Calculated properties

Q: What does PBEsol give for Ru$_4$N (space group Pm$\bar{3}$m, no. 221) (on the lattice of Fe4N)?
A: The density of states N(E) averaged over approximately E$_F$ ± 0.2 eV is 0.723 states/eV per atom.